the first intermediate in the aqueous cleavage of the Ge-Ge bond of Ge(SiH3)2(OH)-GeH3 (a cluster model of SiGe) by HF2⁻, 3 further explicit waters, etchant at 1 mol/L, direct path with no adduct; at this point: with the bond broken and a new group on the center | B3LYP-D4/C-PCM | r(Ge–Ge_leaving) 3.888 Å | Ge–F distance to the incoming group 1.842 Å | angle between the newly formed bond and the leaving-group bond 174 degrees
the first intermediate in the aqueous cleavage of the Ge-Ge bond of Ge(GeH3)(OH)2-GeH3 (a cluster model of germanium) by water (helped by ethylenediamine), 3 further explicit waters, etchant at 1 mol/L, associative path; at this point: adduct | B3LYP-D4/C-PCM | r(Ge–Ge_leaving) 2.444 Å
third intermediate in the aqueous cleavage of the Ge-Ge bond of Ge(OH)2-Ge on an edge of a ten-atom cage cut from germanium and capped with H, as on a (100) face (a cluster model of germanium) by HF, 3 further explicit waters, etchant at 1 mol/L, associative path; at this point: with the bond broken and a new group on the center | B3LYP-D4/C-PCM | r(Ge–Ge_leaving) 4.225 Å | Ge–F distance to the incoming group 1.782 Å | angle between the newly formed bond and the leaving-group bond 149 degrees
second transition state in the aqueous cleavage of the Ge-Ge bond of Ge(GeH3)(OH)2-GeH3 (a cluster model of germanium) by water (helped by ethylenediamine), 3 further explicit waters, etchant at 1 mol/L, associative path; at this point: Ge-Ge breaks | B3LYP-D4/C-PCM | r(Ge–Ge_leaving) 3.193 Å | imaginary frequency magnitude 70 cm⁻¹